Computed values

compound, space group, system, method, longest distance from O to its first shell of neighbours [Å], strain normal to the (001) plane [%]
O8SiSn3, Immm, +0.75% (001) biaxial strain, DFT (PBEsol), 2.067, -0.359
Bi4O12Ti3, C2/m, +0.8% (001) biaxial strain, DFT (PBE), 2.898, -0.569